Relaxed structures from a DFT study of the reaction Cu(dmap)2* → Cu(CH3N(CH3)CH2C(CH3)O)(dmap)* + H* on Al-terminated θ-CuAl2(001) precovered with 16.4 H per nm²

They can include metastable forms and reference structures, such as a clean host or a free molecule. Learned potentials proposed many of the starting structures, and made any amorphous part.

A slab (Al80Cu30H30), relaxed in rev-vdW-DF2 with the first 60 atoms held:
140
Lattice="13.5152 0 0 0 13.5152 0 0 0 25" pbc="T T F"
Al 2.275 0.068 6
Al 5.474 0.428 6
Al 13.447 2.275 6
Al 3.131 2.635 6
Al 7.681 2.771 6
Al 10.88 3.131 6
Al 5.338 4.978 6
Al 8.537 5.338 6
Al 13.087 5.474 6
Al 2.771 5.834 6
Al 10.744 7.681 6
Al 0.428 8.041 6
Al 4.978 8.177 6
Al 8.177 8.537 6
Al 2.635 10.384 6
Al 5.834 10.744 6
Al 10.384 10.88 6
Al 0.068 11.24 6
Al 8.041 13.087 6
Al 11.24 13.447 6
Cu 0 0 7.218
Cu 9.461 1.352 7.218
Cu 5.406 2.703 7.218
Cu 1.352 4.055 7.218
Cu 10.812 5.406 7.218
Cu 6.758 6.758 7.218
Cu 2.703 8.109 7.218
Cu 12.164 9.461 7.218
Cu 8.109 10.812 7.218
Cu 4.055 12.164 7.218
Al 3.987 0.924 8.435
Al 7.186 1.284 8.435
Al 11.736 1.419 8.435
Al 1.419 1.779 8.435
Al 9.393 3.627 8.435
Al 12.591 3.987 8.435
Al 3.627 4.122 8.435
Al 6.826 4.482 8.435
Al 1.284 6.33 8.435
Al 4.482 6.69 8.435
Al 9.033 6.826 8.435
Al 12.232 7.186 8.435
Al 6.69 9.033 8.435
Al 9.889 9.393 8.435
Al 0.924 9.529 8.435
Al 4.122 9.889 8.435
Al 12.096 11.736 8.435
Al 1.779 12.096 8.435
Al 6.33 12.232 8.435
Al 9.529 12.591 8.435
Cu 0 0 9.653
Cu 9.461 1.352 9.653
Cu 5.406 2.703 9.653
Cu 1.352 4.055 9.653
Cu 10.812 5.406 9.653
Cu 6.758 6.758 9.653
Cu 2.703 8.109 9.653
Cu 12.164 9.461 9.653
Cu 8.109 10.812 9.653
Cu 4.055 12.164 9.653
Al 7.67 2.848 10.731
Al 10.954 3.148 10.735
Al 8.537 5.319 10.711
Al 0.393 7.876 10.672
Al 5.377 0.445 10.814
Al 3.089 2.614 10.826
Al 10.717 7.687 10.773
Al 2.624 10.355 10.815
Al 5.893 10.852 10.808
Al 2.276 0.041 10.884
Al 13.465 2.27 10.852
Al 5.305 4.934 10.881
Al 13.054 5.348 10.851
Al 2.735 5.781 10.879
Al 4.892 7.893 10.917
Al 8.094 8.569 10.9
Al 10.305 10.715 10.893
Al 0.081 11.27 10.873
Al 8.05 13.092 10.877
Al 11.363 0.332 11.075
H 10.844 12.245 11.293
H 5.336 9.417 11.437
Cu 9.324 1.404 12.132
Cu 5.258 2.702 12.116
Cu 1.263 4.032 12.122
Cu 10.822 5.397 12.119
Cu 2.626 7.985 12.101
Cu 3.991 12.088 12.104
Cu 6.754 6.615 12.153
Cu 12.103 9.504 12.15
Cu 8.09 10.857 12.173
Cu 0.072 13.511 12.157
H 3.555 10.577 12.549
Al 6.986 1.235 12.823
Al 0.98 9.553 12.821
Al 9.246 3.78 12.884
Al 9.161 6.991 12.876
Al 12.487 7.06 12.937
Al 1.447 1.865 13.149
Al 3.447 4.203 13.185
Al 6.171 12.149 13.21
Al 4.427 6.561 13.257
Al 12.379 11.703 13.421
Al 9.2 12.762 13.448
H 9.792 2.167 13.466
H 11.958 2.662 13.524
Al 12.648 4.258 13.467
Al 6.38 4.455 13.465
Al 1.41 6.228 13.457
H 12.741 8.847 13.504
H 5.422 9.292 13.504
Al 9.937 9.768 13.455
Al 1.882 12.381 13.471
H 4.404 12.707 13.498
H 7.514 6.751 13.569
H 10.807 12.287 13.566
H 2.826 1.186 13.871
H 1.405 10.727 13.922
H 6.663 0.07 14.022
Al 12.535 1.177 14.031
H 8.061 4.085 14.008
H 9.592 8.114 14.03
Al 3.806 9.036 13.994
Al 6.948 9.766 14.044
Al 4.338 1.934 14.242
H 0.514 1.916 14.621
H 3.468 3.363 14.717
H 4.454 7.518 14.683
H 6.186 11.243 14.673
H 2.025 6.077 14.946
H 10.212 10.276 14.95
H 12.873 11.473 14.925
H 5.93 4.454 15.014
H 12.765 4.563 15.036
H 2.079 12.803 14.999
H 8.742 12.945 14.97
H 11.728 0.62 15.279
H 7.392 8.947 15.328
H 3.397 9.903 15.258
H 4.921 1.226 15.537
